trigonal ordered MoS1.75Se0.25 in P3m1, trigonal
functional: PET-OMat-S+D3(BJ) (machine-learned potential)
second-order elastic constant C44: 13.51 GPa

tetragonal ordered GaAs0.2Sb0.8 in I-4m2, tetragonal
functional: DFT-PBE
remark: doubtful
second-order elastic constant C44: 36.25 GPa
VRH Poisson's ratio: 0.246
empirically estimated Vickers hardness: 4.379 GPa
polycrystalline longitudinal sound velocity: 4.046 km/s
shear sound speed (polycrystalline): 2.347 km/s
θ_D from elastic constants: 253.2 K

rhombohedral CaMg4O5 in R-3m, rhombohedral
functional: MACE-MPA-0+D3(BJ) (machine-learned potential)
second-order elastic constant C44: 109.5 GPa

tetragonal ordered In0.2Ga0.8As0.8P0.2 in I-4, tetragonal
functional: GFN1-xTB (tight binding)
second-order elastic constant C44: 36.78 GPa
highest Γ-point phonon frequency of the simulation cell: 321.7 cm-1
ΔH_mix relative to InGa4As5 (I-4) and InGa4P5 (I-4): -9.020 meV atom⁻¹
VRH Poisson's ratio: 0.298
empirically estimated Vickers hardness: 4.388 GPa
polycrystalline longitudinal sound velocity: 4.480 km/s

Hf5C2N3 in I4/mmm
functional: PET-MAD-S 1.6 (machine-learned potential)
second-order elastic constant C44: 131.9 GPa

YFePt4 in P-6m2
functional: SevenNet-0 (machine-learned potential)
second-order elastic constant C44: 34.46 GPa
highest Γ-point phonon frequency of the simulation cell: 217.7 cm-1
VRH Poisson's ratio: 0.373
polycrystalline longitudinal sound velocity: 3.939 km/s
shear sound speed (polycrystalline): 1.773 km/s
θ_D from elastic constants: 227.9 K

hexagonal iron palladium in P63/mmc, hexagonal
functional: MACE-MPA-0 (machine-learned potential)
second-order elastic constant C44: 48.19 GPa
VRH Poisson's ratio: 0.333
polycrystalline longitudinal sound velocity: 5.082 km/s
shear sound speed (polycrystalline): 2.541 km/s
θ_D from elastic constants: 351.2 K

rhombohedral In5NAs4 in R3m, rhombohedral
functional: PET-MAD-S 1.6 (machine-learned potential)
second-order elastic constant C44: 23.77 GPa
VRH Poisson's ratio: 0.323
empirically estimated Vickers hardness: 3.781 GPa
polycrystalline longitudinal sound velocity: 4.079 km/s
shear sound speed (polycrystalline): 2.085 km/s
θ_D from elastic constants: 236.0 K

tetragonal MnSnGe in P4/nmm, tetragonal
functional: SevenNet-0 (machine-learned potential)
remark: not the ground state
second-order elastic constant C44: 8.58 GPa
VRH Poisson's ratio: 0.377
polycrystalline longitudinal sound velocity: 3.468 km/s
shear sound speed (polycrystalline): 1.540 km/s
θ_D from elastic constants: 198.7 K

rhombohedral ScTi3N4 in R-3m, rhombohedral
functional: PET-OMat-S (machine-learned potential)
second-order elastic constant C44: 173.9 GPa

trigonal magnesium germanium nitride in P3m1, trigonal
functional: PET-MAD-S 1.6 (machine-learned potential)
second-order elastic constant C44: 66.22 GPa
VRH Poisson's ratio: 0.246
polycrystalline longitudinal sound velocity: 7.566 km/s
shear sound speed (polycrystalline): 4.393 km/s
θ_D from elastic constants: 634.6 K

trigonal cadmium(II) chloride in P-3m1, trigonal
functional: PBE+D3(BJ)
second-order elastic constant C44: 5.57 GPa
VRH Poisson's ratio: 0.295

trigonal SnGe2SeTe2 in P3m1, trigonal
functional: PET-OMAD-S (machine-learned potential)
second-order elastic constant C44: 35.75 GPa
VRH Poisson's ratio: 0.235
polycrystalline longitudinal sound velocity: 3.416 km/s
shear sound speed (polycrystalline): 2.011 km/s
θ_D from elastic constants: 223.2 K

rhombohedral Sn3Si4 in R3m, rhombohedral
functional: PET-OMAD-S (machine-learned potential)
second-order elastic constant C44: 16.00 GPa
VRH Poisson's ratio: 0.336
empirically estimated Vickers hardness: 3.237 GPa

AlN in P-6m2
functional: rev-vdW-DF2
second-order elastic constant C44: 35.87 GPa
VRH Poisson's ratio: 0.295
experimental value: AlN (P63mc): Poisson's ratio = 0.238 (ceramic, hot pressed, 1% porosity)

tetragonal PdNiGaAl in P4mm, tetragonal
functional: PET-OMat-S (machine-learned potential)
second-order elastic constant C44: 68.84 GPa
VRH Poisson's ratio: 0.358
polycrystalline longitudinal sound velocity: 5.031 km/s
shear sound speed (polycrystalline): 2.366 km/s
θ_D from elastic constants: 333.0 K